DFT results

GGA-PBEsol predicts that tetragonal Mn2Pt9Sn (space group P4/mmm, tetragonal) has an electronic DOS in a window of about ±0.4 eV centered on the Fermi energy of 0.719 states/eV per atom, a spin polarisation near the Fermi level of 30.06 % and a maximum local spin moment of 3.746 μ_B. r²SCAN predicts that a neutral native Ag interstitial (Ag_i) in tetragonal Sr2CaAg2 (space group P4/mbm, tetragonal) (supercell of 30 atoms) has a max. displacement of host atoms of 0.458 Å. SCAN+rVV10 gives Ga substituting for Al (GaAl) (5-fold site) in tetragonal LaCoAl6 (space group P4/mmm, tetragonal) (substituted fraction x = 1/24) (remark: doubtful: it includes the strain energy of another functional's geometry) a ΔE_sub of -0.6 eV. r²SCAN gives tetragonal Ca3Mg4La (space group P4/mmm, tetragonal) a lattice parameter along the a axis of 3.921 Å, a length of lattice vector c of 16.39 Å, a density of 2.348 g/cm³, an average nearest-neighbor distance of 3.436 Å and a smallest interatomic separation of 3.430 Å. LDA predicts that monoclinic KOsOBr4 (space group C2/m, monoclinic) (remark: doubtful: it includes the strain energy of another functional's geometry) has a formation energy from the elements of -1.1 eV atom⁻¹. PET-MAD-S 1.6 (machine-learned potential) gives a neutral Ag vacancy defect (VAg) (site 2 of 3) in tetragonal Ag5Al (space group P4/mmm, tetragonal) (24-atom supercell, Ag-rich conditions) a formation energy of 0.7 eV. r²SCAN predicts that the (100) surface of CaCoSi (space group P4/nmm) (5.8 Å film) has a surface energy of 1.3 J/m². GGA-PBEsol predicts that the trigonal Mn2Ga2Sn(0001) surface (space group P-3m1, trigonal) (14.9-Å-thick slab) has a work function of 4.6 eV. GGA-PBEsol gives tetragonal Mg2Y (space group I4_1/amd, tetragonal) an electronic DOS in a window of about ±0.4 eV centered on the Fermi energy of 0.988 states/eV per atom. LDA predicts that tetragonal LaCoSi3 (space group I4mm, tetragonal) has an electronic DOS in a window of about ±0.2 eV centered on the Fermi energy of 0.391 states/eV per atom. GGA-PBEsol gives the (110) surface of Rh4PtAl5 (space group P4/mmm) (8.3 Å film) a work function of 4.8 eV. GGA-PBEsol gives monoclinic Y4Au4Si3Ge (space group Cm, monoclinic) a formation energy from the elements of -0.9 eV atom⁻¹. GGA-PBEsol predicts that Zn substituting for Cu in Ag7Cu (space group Fm-3m) (1 in 4) has an electronic DOS in a window of about ±0.4 eV centered on the Fermi energy of 0.274 states/eV per atom. r2SCAN+SOC predicts that tetragonal K2NaCdF6 (space group I4/m, tetragonal) (remark: doubtful: it includes the strain energy of another functional's geometry) has a formation energy from the elements of -2.5 eV atom⁻¹. GGA-PBEsol gives monoclinic Fe2RuIr8 (space group C2/m, monoclinic) (remark: not the ground state) an electronic DOS in a window of about ±0.4 eV centered on the Fermi energy of 0.980 states/eV per atom, a spin polarisation near the Fermi level of -3.25 %, a maximum local spin moment of 2.326 μ_B and an energy relative to the composition-weighted average of Fe3Ir8 and Ru3Ir8 in their C2/m forms of -0.609 meV atom⁻¹. HSE gives a neutral O vacancy defect (VO) (next to 2 Mg and 2 Zn) in orthorhombic MgCdZn2O4 (space group Pmm2, orthorhombic) (32-atom supercell, referenced to the pure elements) (remark: doubtful: it includes the strain energy of another functional's geometry) a formation energy of 5.0 eV.